First-principles data

Within r²SCAN, an interstitial Ar atom in tetragonal ZrO₂ (remark: this charge state isn't settled) is found to have a Q_Bader(Ar), q = -2 of -0.20 e.